The band of the Si-O stretch of OH bonded to Si (mixed with the bend of OH bonded to Si; the lower in wavenumber of 2 such; one mode per cell) at the reacting site after the step H2O(g) → OH* + H* (at the two atoms of one dimer (bare Si and bare Si)) on pristine Si(001)(2×1) (2.4 nm² supercell) was studied in r2SCAN+rVV10 (remark: the product may have lower forms), where its average length of the bonds undergoing the stretching vibration equals 1.656 Å, its bond-projected interatomic force constant in Cartesian coordinates equals 24.7 eV/Å² and its participation of the named motion in the band equals 49 %.
Al_Zn-V_O in InGaZnO4 (P2/m) (ordered-cation cell, O site, neighbours 2 Ga + 2 Zn, d_avg = 2.03 Å, M = 1 μB (q = +2), M = 0 μB (q = +1), metastable at q = +2) was studied in HSE06 + one-dimensional multiphonon theory (remark: one charge is never the lowest (negative U); the pair isn't bound at some charges; depends on where the coupling is taken; such values missed their lab check badly, and real capture can be far faster), where its direct nonradiative multiphonon hole capture cross section at room temperature, initial charge state +1 equals 1.3e-18 cm², its direct nonradiative multiphonon hole capture cross section at T = 150 K, initial charge state +1 equals 1.1e-19 cm², its direct nonradiative multiphonon hole capture cross section at T = 450 K, initial charge state +1 equals 3.7e-18 cm², its Cp (300 K, direct multiphonon capture, defect charge q = +1 before capture) equals 1e-11 cm³/s and its activation energy of the hole capture cross section near 300 K for charge state +1 equals 0.08 eV.
Within r2SCAN+rVV10, an R-type H-MoTe2 homobilayer undergoing interlayer translation from AbA BcB to AbA CaC registry (under 4 GPa of vertical compressive stress, atomic planes lettered upward, capitals mark anions) (remark: this method missed its lab check) is found to have a shear soliton width (Frenkel-Kontorova model) of 2.17 nm.
The etch step (*O)2SiF2 + PF3(g) → (*O)SiF3 + *OPF2 (PF3 breaking the Si-O back bond; once the site has reacted with 1 HF) on amorphous SiO2 with 4.1 OH per nm² (at the Si that starts bonded to F at 1.57, F at 1.58, O at 1.60 and O at 1.61 Å, whose 1.61 Å bond breaks, 1.45 nm² cell) was studied in r2SCAN+rVV10 (remark: one patch of a glass that a learned potential made; one site of one small amorphous model; the surface is metastable, as it has a lower form), where its Si-F distance at the transition state (a bond that the reaction forms) equals 1.68 Å, its O-P distance at the transition state (a bond that the reaction forms) equals 2.07 Å, its fluorine–phosphorus separation in the transition state for the bond that breaks equals 2.32 Å and its silicon–oxygen separation in the transition state for the bond that breaks equals 1.80 Å.